Simulation summary

amorphous In-Zn oxide (In:Zn = 1:3), O atom (bonded to 4 Zn; 3.95 Å from the defect) at interstitial H (charge -1; as H on metal; nearest metals Zn at 1.6 Å, Zn at 1.7 Å, Zn at 2.0 Å, Zn at 2.6 Å and Zn at 3.4 Å) by DFT (r2SCAN) (remark: not checked against measurements; a learned potential made the glass; usually not the lowest form at this charge; without the cell's charged background, about 0.2 eV higher per unit of positive charge; with the core hole its sign may differ) → initial-state O 1s binding-energy shift (relative to its element's mean in the defect-free film) 0.24 eV, initial-state O 1s binding-energy shift (relative to the same atom without the defect) -0.12 eV
non-crystalline In–Ga–Zn oxide with [In]:[Ga]:[Zn] = 2:1:1, O atom (bonded to 1 In and 2 Ga; 2.80 Å from the defect) at an O vacancy holding one H (charge -1; as H on metal; the missing O was bonded to 1 In and 2 Ga; nearest metals Ga at 1.9 Å, Ga at 2.0 Å, In at 2.3 Å, In at 3.0 Å and Zn at 3.5 Å) by DFT (r2SCAN) (remark: not checked against measurements; a learned potential made the glass; it may ionize in a larger cell; metals trap two of the electrons, and in HSE06 such forms are almost never as stable as charge +1; without the cell's charged background, about 0.2 eV higher per unit of positive charge; with the core hole its sign may differ) → initial-state O 1s binding-energy shift (relative to its element's mean in the defect-free film) 0.00 eV, initial-state O 1s binding-energy shift (relative to the same atom without the defect) 0.03 eV
amorphous In-Ga-Zn oxide (In:Ga:Zn = 10:1:1), O atom (bonded to 2 In and 1 Zn; 1.54 Å from the defect) at interstitial H (charge -1; as a hydroxyl; nearest metals In at 2.6 Å, In at 2.6 Å, In at 2.7 Å, In at 2.8 Å and In at 3.1 Å) by DFT (r2SCAN) (remark: not checked against measurements; a learned potential made the glass; it may ionize in a larger cell; metals trap two of the electrons, and in HSE06 such forms are almost never as stable as charge +1; without the cell's charged background, about 0.2 eV higher per unit of positive charge; with the core hole its sign may differ) → initial-state O 1s binding-energy shift (relative to its element's mean in the defect-free film) -0.09 eV, initial-state O 1s binding-energy shift (relative to the same atom without the defect) 0.40 eV
non-crystalline In–Ga–Zn oxide with [In]:[Ga]:[Zn] = 3:2:1, O atom (bonded to 2 Ga and 1 Zn; 3.62 Å from the defect) at interstitial H (charge -1; as a hydroxyl; nearest metals Ga at 2.3 Å, Ga at 2.6 Å, Zn at 2.6 Å, Ga at 2.7 Å and In at 2.9 Å) by DFT (r2SCAN) (remark: not checked against measurements; a learned potential made the glass; it may ionize in a larger cell; metals trap two of the electrons, and in HSE06 such forms are almost never as stable as charge +1; without the cell's charged background, about 0.2 eV higher per unit of positive charge; with the core hole its sign may differ) → initial-state O 1s binding-energy shift (relative to its element's mean in the defect-free film) 0.30 eV, initial-state O 1s binding-energy shift (relative to the same atom without the defect) 0.17 eV